Formula	Space group	Case	Theory	Remark	E<sub>vac</sub> − E<sub>F</sub> [eV]
tetragonal Ba<sub>3</sub>Mg<sub>2</sub>	P4/mmm	(101) facet, 4.2 Å thick	HSE03	-	2.55
triclinic Mg<sub>2</sub>Pt<sub>3</sub>Pd<sub>8</sub>	P-1	(010) facet, 17.7 Å thick	r2SCAN	-	4.44
ZrTa2	P63/mmc	(10-10) surface, 9.6 Å film	r²SCAN+D3(BJ)	-	3.82
UPd2Ge2	I4/mmm	(100) surface, 6.1 Å film	PBEsol	not the ground state	4.16
tetragonal VP (vanadium monophosphide)	I4<sub>1</sub>md	(100) facet, 14.1 Å thick	LDA	-	4.92
Hf<sub>3</sub>TiTe<sub>8</sub>	-	Se<sub>Te</sub> (next to 3 Hf) in a sheet, 1 of 24 replaced	r2SCAN	-	4.88
monoclinic IrIn	C2/m	(100) facet, 12.0 Å thick	r²SCAN+SOC	-	4.13
hexagonal Rh<sub>2</sub>Zn<sub>4</sub>GeSi	P-6m2	(11-20) facet, 4.1 Å thick	HSE06	-	4.58
Ca<sub>3</sub>InGa	-	slab model of the (001) surface, film thickness ca. 8 Å, Miller indices {110} referred to the underlying tetragonal lattice	LDA	-	3.38
hexagonal WCoGe	P-62m	(10-10) facet, 20.7 Å thick	HSE06	-	4.39
YZnPS	-	Br<sub>S</sub> in a sheet, 1 of 8 replaced	PBEsol	doubtful	4.72
oP10-chromium tetraboride	-	(001) facet, 7.1 Å thick	r2SCAN	-	4.75
TiNiAl<sub>2</sub>	-	slab model of the (001) surface, ca. 12 Å thick, in the ordered crystal's own setting, outermost Al sites occupied by Ge	PBEsol	-	4.75
tetragonal FeBi<sub>2</sub>	I4/mcm	(101) facet, 10.9 Å thick	PBEsol	-	4.02
B2 LiTl	-	(110) facet, 7.2 Å thick	rev-vdW-DF2	doubtful	3.95
cubic MgPt<sub>3</sub>	Pm-3m	(111) facet, 11.3 Å thick	LDA	-	5.16
Hf<sub>2</sub>MnRh	-	slab model of the (110) surface, thickness ≈ 9 Å, Fe substituted for the outermost Mn	r2SCAN	doubtful	4.28
trigonal Ru<sub>3</sub>Co<sub>2</sub>	P-3m1	(10-10) facet, 4.6 Å thick	r2SCAN	doubtful	4.84
cubic PtIn<sub>2</sub>	Fm-3m	(311) facet, 7.7 Å thick	r²SCAN+SOC	-	4.44
orthorhombic BaNiGe	Cmce	(001) facet, 7.7 Å thick	r²SCAN+rVV10	-	4.06
cubic SrPtGe	P2<sub>1</sub>3	(001) facet, 13.2 Å thick	HSE06	-	3.28
InSiTe<sub>3</sub>	-	V<sub>In</sub><sup>0</sup> in a sheet, 30-atom supercell	r2SCAN	-	5.67
MoRh2	Pnma	(100) surface, 4.7 Å film	PBEsol	-	4.86
hexagonal CaAu<sub>2</sub>In	P6<sub>3</sub>/mmc	(10-10) facet, 12.2 Å thick	v2-sregTM	-	3.54